DFT results

We ran scalar-relativistic CCSD(T) on an isolated neutral H–B atom pair (head-on impact, CM-frame energies, lowest electronic state obtained) (remark: not checked against measurements) and found that its minimum interatomic separation R$_{min}$ in a collision at 1 eV is 0.784 Å, its minimum interatomic separation R$_{min}$ in a collision at 3 eV is 0.730 Å, its minimum interatomic separation R$_{min}$ in a collision at 10 eV is 0.613 Å, its minimum interatomic separation R$_{min}$ in a collision at 30 eV is 0.4563 Å, its minimum interatomic separation R$_{min}$ in a collision at 100 eV is 0.2671 Å and its minimum interatomic separation R$_{min}$ in a collision at 300 eV is 0.1335 Å.
When e + CoH → Co+ + H- + e (ion-pair production, gas phase) is calculated with CCSD(T)//ωB97X-D3(BJ) (remark: not checked against measurements; spin-contaminated), the 0 K thermochemical limit for the reaction is 9.38 eV.
When the reaction Zn(iPr-amd)* → Zn* + iPr-amd* on Co(0001) (iPr-amd: N,N'-diisopropylacetamidinate) is calculated with RPBE//rev-vdW-DF2, the E$_{TS}$ − E$_{IS}$, with the adsorbed reactant as initial state is 0.84 eV.
We ran transition-state theory on r2SCAN+rVV10 on the etch step (*Si)SiHCl2 + HF(g) → *SiH + SiHCl2F(g) (HF breaking the last Si-Si back bond) on Si(111), with one H on each top Si atom (1.15 nm² cell) (remark: this method missed its lab check on barriers) and found that its log₁₀ of the barrier-crossing rate (s⁻¹ per free site) from the gas phase at 25 °C and 1 Torr is -17.1, its log₁₀ of the barrier-crossing rate (s⁻¹ per free site) from the gas phase at 250 °C and 1 Torr is -8.6, its log₁₀ of the barrier-crossing rate (s⁻¹ per free site) from the gas phase at 600 °C and 1 Torr is -4.0, its decadic logarithm of the barrier-crossing rate constant in s⁻¹ from the adsorbed state at 25 °C is -11.5 and its decadic logarithm of the barrier-crossing rate constant in s⁻¹ from the adsorbed state at 250 °C is -1.7.
When Hf-site Au in monoclinic hafnium oxide (charge -2, spin 1/2, about C1 symmetry, nucleus: O with 4 Hf at 2.10 to 2.29 Å, 4.47 Å from the atom with the most spin) is calculated with HSE06, the spin-up minus spin-down p occupation in the atom's PAW sphere is 0.008 electrons.
When intact adsorbed MoF6 on clean TiN(100) surface (0.86 nm⁻² coverage) is calculated with r2SCAN on r2SCAN+rVV10 geometries, the work function after adsorption is 5.09 eV.
When Zr-site Ge in monoclinic zirconia is calculated with DD-RSH-CAM, the nearest-neighbour Ge–O distance, charge state +2 is 1.84 Å, the displacement of Ge from the lattice site in charge state +2 is 0.46 Å, the nearest-neighbour Ge–O distance, charge state 0 is 1.83 Å, the displacement of Ge from the lattice site in charge state 0 is 0.20 Å, the nearest-neighbour Ge–O distance, charge state -2 is 1.93 Å and the displacement of Ge from the lattice site in charge state -2 is 0.33 Å.
When a polycrystalline fcc Au interconnect line with no liner (aspect ratio 2, 295 K, diffuse walls, grain length = line width) is calculated with r2SCAN + a Boltzmann-Landauer line model (remark: not checked against measurements; some of the line model's inputs missed their lab checks; the functionals differ widely on the bulk resistivity; the grain boundaries' resistance may not be converged; the grain boundaries' resistance may depend on the cell), the linear resistance (R per unit length) of the line in a 8 nm wide trench is 1050 Ω/μm, the linear resistance (R per unit length) of the line in a 10 nm wide trench is 568 Ω/μm, the linear resistance (R per unit length) of the line in a 15 nm wide trench is 189 Ω/μm, the linear resistance (R per unit length) of the line in a 20 nm wide trench is 88.2 Ω/μm and the linear resistance (R per unit length) of the line in a 50 nm wide trench is 8.89 Ω/μm.
When wurtzite Al$_{0.75}$Sc$_{0.25}$N alloyed with Ga at 16.7% of the cation sites ((0001) layer under equibiaxial strain of -3%, one Al$_{28}$Sc$_{12}$Ga$_8$N$_{48}$ special quasi-random cell, domain-wall-free polarity inversion through the h-BN-like layered structure) is calculated with r²SCAN (remark: not checked against measurements), the polarization reversal barrier is 569.0 meV per formula unit and the energy difference between the reversed and initial states at fixed dopant positions is 4.6 meV per formula unit.
When Ti-substituted wurtzite ZnO (cation-site fraction 4.17%) with compensating cation vacancies (cation-site fraction 4.17%) (fully relaxed, single Zn$_{44}$Ti$_2$O$_{48}$ SQS) is calculated with r2SCAN+rVV10 (remark: this method missed its lab check), the electronic dielectric constant in the basal plane is 4.22 and the electronic dielectric constant along [0001] is 4.29.
We ran r2SCAN + transition-state theory with r2SCAN vibrations on the Si vacancy in the terminating Si layer of C49 TiSi$_2$(021) (ideal bulk-truncated surface) (remark: this method missed its lab check on pure metals' adatoms; another, rearranged cut of this plane is lower; this ideal face wouldn't be stable in equilibrium) and found that its decimal logarithm of the defect diffusivity in cm²/s for surface migration along [100] at 300 °C is -11.8, its log10 of the surface-layer thickness–diffusivity product for mass transport (δD, cm^3 s^-1), 100 °C, along [100], at exact stoichiometry is -30.8, its log10 of the surface-layer thickness–diffusivity product for mass transport (δD, cm^3 s^-1), 300 °C, along [100], at exact stoichiometry is -23.4 and its log10 of the surface-layer thickness–diffusivity product for mass transport (δD, cm^3 s^-1), 400 °C, along [100], at exact stoichiometry is -21.3.
We ran r²SCAN on Si-site Re in 4H-silicon carbide (k configuration on the Si sublattice, M(q = +2) = 1 μ_B, M(q = +1) = 2 μ_B) (remark: one charge would lose its carrier to a band; this method missed its lab check) and found that its (+/2+) thermodynamic transition level above the valence band edge is -0.05 eV and its (+/2+) thermodynamic transition level below the conduction band edge is 2.65 eV.